{"formula": "CoFe6MnB4", "sg": "#35", "case": "neutral Mn on the B site (next to 2 B, 2 Co, 4 Fe and 2 Mn), 36 atoms/cell", "xc": "r²SCAN", "remark": "doubtful", "avg. 1NN radial relaxation around the defect (+ outward, − inward) [Å]": 0.094, "displacement d_max of the most displaced host atom [Å]": 0.135}